Calculated properties

Q: What does r2SCAN give for the recoil ejection of HfS from the surface of reconstructed m-HfO2(001) (initially bare) with 0.9 O→S substitutions per nm² (HfS with its shared ligands kicked outward normal to the surface, its Hf bonded to 5 surface O atoms and its S atoms making 2 bonds to surface Hf, Hf 0.88 Å under the uppermost atom, 1.06 nm², 0 K)?
A: The mean Bader charge of the O bonded to it (before the kick) is -1.28 e.